DFT results

A C atom (bonded to 1 H at 1.08 Å and 3 Si at 1.86 to 1.87 Å; bonded to the added H; 3.9 Å into the 4H-SiC from the interface at the Si face (0001) of 4H-SiC) at a Si vacancy with added 3 H (charge 0; spin moment 1 μB; 3.1 Å into the 4H-SiC from the interface at the Si face (0001) of 4H-SiC) in a stack of 4H-SiC slab with SiO2-covered polar surfaces was studied in HSE06 hybrid DFT (remark: one small model of the interface), where its C IAO charge (ground state) equals -0.99 e.